formula & space group & case & method & four-phonon scattering as a percentage of all scattering of heat-carrying phonons & percentage contribution of tunneling to thermal conductivity \\
\hline
Cs3(B12H12)I & R-3m & 300 K & DFT (r2SCAN) & 24 & 39 \\
AgSn4(PO4)6 & P-1 & 300 K & DFT (r2SCAN) & 13 & 23 \\
copper trifluoride (CuF3) & Im-3 & 600 K & DFT (r2SCAN) & 14 & 17 \\
Na2Mg(CO3)2 & R-3 & at 300 K & DFT (r2SCAN) & 15 & 13 \\
CsCa(CO3)F & P-62m & at 300 K & DFT (r2SCAN) & 9 & 18 \\
trimagnesium diphosphide (Mg3P2) & Ia-3 & 600 K & DFT (r2SCAN) & 7 & 18 \\
La2(CN2)NCl & Cmmm & 600 K & DFT (r2SCAN) & 17 & 21 \\
potassium beryllium oxalate (K2Be(C2O4)2) & Pnma & 300 K & DFT (r2SCAN) & 9 & 28 \\